{"formula": "CuNi2I6", "sg": "#12", "xc": "PBE+D3(BJ)", "remark": "not the ground state", "calculated band-gap energy [eV]": 0.00}
{"formula": "Y2Ni2Ge(100)", "sg": "#71", "case": "4.1 Å film", "xc": "r2SCAN+rVV10", "calculated band-gap energy [eV]": 0.00}
{"formula": "SnPtS4", "sg": "P2/m", "case": "sheet, 1 layer", "xc": "DFT-LDA", "calculated band-gap energy [eV]": 1.26}
{"formula": "yttrium niobate(001)", "sg": "#13", "case": "5.3 Å film", "observed": "bulk YNbO4 (C2/c): optical gap 4.3 eV (luminescence excitation spectrum)", "xc": "GGA-PBEsol", "calculated band-gap energy [eV]": 4.10}
{"formula": "zinc-blende GaP", "sg": "F-43m", "observed": "band gap 2.26 eV (cubic, 300 K)", "xc": "HSE", "calculated band-gap energy [eV]": 2.37}
{"formula": "AlBN2", "case": "sheet", "xc": "GGA-PBEsol", "calculated band-gap energy [eV]": 3.34}
{"formula": "In2SeS", "sg": "P-3m1", "case": "sheet, 3 layers", "xc": "HSE", "calculated band-gap energy [eV]": 1.80}
{"formula": "ordered Si1.5Ge1.5N4", "sg": "#6", "xc": "HSEsol", "calculated band-gap energy [eV]": 4.82}